Calculated properties

formula & space group & case & method & result \\
\hline
rhombohedral Mg$_4$CdTe$_5$ & R3m, No. 160 & - & MACE-MPA-0 (machine-learned potential) & lowest optical phonon at the zone centre (negative if imaginary) 21.99 cm⁻¹ \\
trigonal WSiC$_2$ & P3m1, No. 156 & biaxial ε$_∥$ = +2.25%, (0001) plane & PET-OMat-S (machine-learned potential) & lowest optical phonon at the zone centre (negative if imaginary) 132.6 cm⁻¹ \\
NiPO4 & #152 & - & MACE-MPA-0 (machine-learned potential) & lowest optical phonon at the zone centre (negative if imaginary) 38.15 cm⁻¹ \\
trigonal MgSnPbBr$_6$ & P312, No. 149 & - & PBEsol & lowest optical phonon at the zone centre (negative if imaginary) 16.74 cm⁻¹; mean electronic relative permittivity 5.255; long-wavelength refractive index (mean over directions) 2.292 \\
orthorhombic In$_2$Al$_3$P$_2$As$_3$ & Imm2, No. 44 & - & PET-MAD-S 1.6 (machine-learned potential) & lowest optical phonon at the zone centre (negative if imaginary) 53.38 cm⁻¹ \\
beta-InSe & P63/mmc & -1.5% biaxial strain in the (0001) plane & r²SCAN+D3(BJ)-ATM & lowest optical phonon at the zone centre (negative if imaginary) 15.71 cm⁻¹ \\
trigonal In$_2$PSb & P3m1, No. 156 & - & SevenNet-l3i5 (machine-learned potential) & lowest optical phonon at the zone centre (negative if imaginary) 47.54 cm⁻¹ \\
C (carbon) & - & atomically thin sheet, both in-plane lattice constants changed by +3.2% & PBEsol & lowest optical phonon at the zone centre (negative if imaginary) 875.2 cm⁻¹ \\
hexagonal SnSiC$_2$ & P-6m2, No. 187 & with the lattice vectors of GeSiC$_2$ & rev-vdW-DF2 & lowest optical phonon at the zone centre (negative if imaginary) -375.4 cm⁻¹ \\
trigonal CaCd$_2$P$_2$ & P-3m1, No. 164 & +0.8% [11-20] uniaxial strain & PBEsol & lowest optical phonon at the zone centre (negative if imaginary) 75.24 cm⁻¹ \\
trigonal In$_3$P$_2$As & P3m1, No. 156 & - & PET-OMat-S+D3(BJ) (machine-learned potential) & lowest optical phonon at the zone centre (negative if imaginary) 39.79 cm⁻¹ \\
YCd3 & Fm-3m & at 2 GPa & r2SCAN & lowest optical phonon at the zone centre (negative if imaginary) 103.3 cm⁻¹ \\
rhombohedral Al$_2$PSb & R3m, No. 160 & - & SevenNet-l3i5+D3(BJ) (machine-learned potential) & lowest optical phonon at the zone centre (negative if imaginary) 79.11 cm⁻¹ \\
Zn3SSe2 & I-4m2 & - & Stillinger-Weber (force field) & lowest optical phonon at the zone centre (negative if imaginary) 94.76 cm⁻¹ \\
hexagonal AgIn & P-6m2, No. 187 & +0.75% [11-20] uniaxial strain & PET-MAD-S 1.6 (machine-learned potential) & lowest optical phonon at the zone centre (negative if imaginary) 70.17 cm⁻¹ \\
Mn6Co2CN & P4/mmm & - & PET-OMat-S (machine-learned potential) & lowest optical phonon at the zone centre (negative if imaginary) 85.75 cm⁻¹ \\
cubic KLaTi$_2$O$_6$ & Fm-3m, No. 225 & - & MACE-MPA-0 (machine-learned potential) & lowest optical phonon at the zone centre (negative if imaginary) -159.2 cm⁻¹ \\
orthorhombic GeSi$_3$O$_8$ & Cmmm, No. 65 & biaxial ε$_∥$ = +1.5%, (010) plane & PBE & lowest optical phonon at the zone centre (negative if imaginary) 213.3 cm⁻¹ \\
WS2 & - & sheet & rSCAN & lowest optical phonon at the zone centre (negative if imaginary) 296.1 cm⁻¹ \\
CdTaSbO6 & F-43m & - & SevenNet-0+D3(BJ) (machine-learned potential) & lowest optical phonon at the zone centre (negative if imaginary) -238.2 cm⁻¹ \\
Pd$_5$AlI$_2$ & - & atomically thin sheet, in-plane uniaxial ε = +1.5%, ⊥ shortest lattice translation, other dimensions kept constant & MACE-MPA-0 (machine-learned potential) & lowest optical phonon at the zone centre (negative if imaginary) 54.82 cm⁻¹ \\
tetragonal KAlTe$_2$ & I4/mcm, No. 140 & - & PBEsol & lowest optical phonon at the zone centre (negative if imaginary) 59.45 cm⁻¹; mean electronic relative permittivity 6.660; long-wavelength refractive index (mean over directions) 2.581 \\
LaHg3 & Pm-3m & - & PBEsol & lowest optical phonon at the zone centre (negative if imaginary) 43.28 cm⁻¹ \\
SrZn4S5 & R-3m & - & PET-OMAD-S (machine-learned potential) & lowest optical phonon at the zone centre (negative if imaginary) -84.16 cm⁻¹ \\
MgCdCu2O4 & R3m & - & PET-OMat-S (machine-learned potential) & lowest optical phonon at the zone centre (negative if imaginary) 43.76 cm⁻¹ \\
orthorhombic In$_3$GaP$_4$ & Amm2, No. 38 & +3.38% shear, axes [100] and [010] & PBEsol & lowest optical phonon at the zone centre (negative if imaginary) 50.87 cm⁻¹ \\
monoclinic GeSi$_7$ & Pm, No. 6 & under uniaxial strain of +2.4% in the [001] direction, other dimensions fixed & PBEsol & lowest optical phonon at the zone centre (negative if imaginary) 78.80 cm⁻¹ \\
YbZrS2F2 & P4mm & - & SevenNet-0 (machine-learned potential) & lowest optical phonon at the zone centre (negative if imaginary) 85.98 cm⁻¹ \\
wurtzite cadmium telluride & P6$_3$mc, No. 186 & - & Stillinger-Weber (force field) & lowest optical phonon at the zone centre (negative if imaginary) 53.39 cm⁻¹ \\
tetragonal TiTaRu$_2$ & P4/mmm, No. 123 & at a pressure of 8 GPa & MACE-MPA-0 (machine-learned potential) & lowest optical phonon at the zone centre (negative if imaginary) 112.8 cm⁻¹ \\
CdO & - & sheet & LDA & lowest optical phonon at the zone centre (negative if imaginary) 74.38 cm⁻¹ \\
rhombohedral TeO$_3$ (tellurium trioxide) & R-3c, No. 167 & - & PBE & lowest optical phonon at the zone centre (negative if imaginary) 173.7 cm⁻¹ \\